Calculated properties

With transition-state theory on HSE06-D3(BJ)//r²SCAN+rVV10 (no better than guessing on published processes), we obtain for the initial uptake of tricarbonyl(2,3-dimethylbutadiene)ruthenium with no inhibitor on Si0.5Ge0.5(100)-(2×1), with one H on each dimer atom versus methylated amorphous SiO2 (a model of SiOCH), with 2.8 Si-CH3 and 1.4 OH per nm² (precursor pressure of 10 Pa) (remark: r2SCAN+rVV10 missed its lab check on sticking probabilities; first steps on ideal surfaces, not a film's selectivity; one patch of a glass that a learned potential made; the slab may have a lower form; this approach missed its lab check on selectivity; uptake on H-terminated SiGe may be too low; uptake on SiOCH may be too low) a log₁₀ of the ratio of uptake rates, H-terminated SiGe to SiOCH, at 150 °C of -1.2.